DFT results

| Crystal | Space group | System | Method | Cleavage energy E<sub>cl</sub> [J m⁻²] |
|---|---|---|---|---|
| hexagonal BN | P-6m2 | nanosheet, 2-layer-thick film | rVV10 | 0.5 |